GGA-PBE predicts that a 2D sheet of GeTe has a CBM depth below vacuum of 3.4 eV.
GGA-PBE predicts that a sheet of PdPtSe2S2 (+2.25% uniaxial strain along a shortest lattice vector, other dimensions held) has a CBM depth below vacuum of 4.4 eV.